With r2SCAN + T-matrix and Boltzmann transport, we obtain for the point defect Zr_Si in 4H-silicon carbide (4H polytype, quasi-cubic Si site, charge q = 0, defect density 1 × 10²⁰ cm⁻³, T = 300 K, within the RTA) (remark: this method missed its lab check) a phonon frequency (below which 50% of the heat is carried) of 2.6 THz and a phonon mean free path (below which 50% of the heat is carried) of 1300 nm.